Task: estimate the HSE06 on r2SCAN geometries result for interstitial H at the Ga core of the perfect 60° dislocation in GaAs (space group F-43m) (Burgers vector 1/2⟨110⟩, line along ⟨110⟩, glide plane (111), core structure: glide set, with a 5/7 ring and a single period, one defect per 16.0 Å of line) (remark: the same calculation in r2SCAN missed its lab check in Si; includes the potential of a charged line, which depends on the cell).
Answer: defect–dislocation interaction energy, attraction counted as positive, Fermi energy 0.17 eV above the valence band edge 0.63 eV and defect–dislocation interaction energy, attraction counted as positive, Fermi energy 1.08 eV above the valence band edge 1.67 eV